Calculated properties

formula & symmetry & case & theory & remark & result \\
\hline
TaMn4Ru & F-43m & - & r²SCAN & - & average volume per atom 12.1 Å3/atom \\
SnCd$_{2}$Te$_{3}$ & Ama2, #40 & - & HISS+SOC & - & theoretical bandgap 0.00 eV \\
AlGa & P-6m2 & - & TPSS & doubtful & mean carrier speed at the Fermi energy 14.97 10⁵ m/s \\
trigonal barium disilicide & P$\bar{3}$m1, #164 & at 6 GPa & r²SCAN & - & in-plane ρλ product 17.91 10⁻¹⁶ Ω m²; ρλ figure of merit for c-axis transport 26.46 10⁻¹⁶ Ω m² \\
Nb2Sn & Cmmm & - & HISS+SOC & - & density of electronic states g(E) within roughly 0.2 eV on either side of the Fermi level 0.347 states/eV per atom; shear modulus (VRH average) 66.86 GPa; aggregate Young's modulus Y (VRH) 177.8 GPa; isotropic Poisson ratio (VRH) 0.330; longitudinal sound velocity v$_{l}$ (polycrystalline) 5.402 km/s; transverse sound velocity v$_{t}$ of the polycrystalline aggregate 2.724 km/s \\
Al$_{6}$P$_{2}$AsSb$_{3}$ & P3m1, #156 & +1.5% biaxial strain in the (11-20) plane & HISS & - & theoretical bandgap 1.17 eV \\
BaSn$_{2}$S$_{3}$ & P$\bar{3}$m1, #164 & - & WC & doubtful: it includes the strain energy of another functional's geometry & ΔH$_{f}$ -0.97 eV atom⁻¹ \\
NbW$_{3}$TiC$_{5}$ & P3m1, #156 & - & GGA-PBEsol & - & density of electronic states g(E) within roughly 0.2 eV on either side of the Fermi level 0.475 states/eV per atom; DOS spin polarization near E$_{F}$ 15.34 %; shear modulus (VRH average) 139.6 GPa; aggregate Young's modulus Y (VRH) 368.3 GPa; elastic tensor component C$_{11}$ 588.9 GPa; elastic tensor component C$_{12}$ 213.7 GPa \\